Compound	Symmetry	Method	Net magnetic moment [μB/atom]
Zr6Sb2N	Amm2	r²SCAN	0.10
PtSc2Ge	P21/m	r²SCAN	0.00
Nb8SnTi7Sb8O48	P1	r2SCANh	0.00
Cu4Y4K2Se9	C2/m	r2SCAN+rVV10	0.00